formula & case & method & ⟨Ag–N⟩ [Å] & shortest intermolecular F···C distance [Å] & shortest intermolecular Br···F distance [Å] & shortest intermolecular F···N distance [Å] & shortest intermolecular Ag···F distance [Å] \\
\hline
solid Ag3(C5BrF6N2)3 (C5BrF6N2 has SMILES FC(F)(F)c1n[n-]c(C(F)(F)F)c1Br) & molecular solid, Pbca (No. 61), 8 formula units per unit cell & rev-vdW-DF2 & 2.095 & 2.98 & 3.09 & 2.92 & 3.04 \\